Simulation summary

## GeH2At2 (space group C2/m)
r2SCAN shifted to the HSE06 gap + SOC results
calculated onset above band gap: 0.29 eV
onset of direct absorption at 10 per μm: 2.04 eV
direct absorption at 589 nm: 16 per μm
efficiency of an ideal solar cell 0.5 μm thick by direct absorption: 20.5 %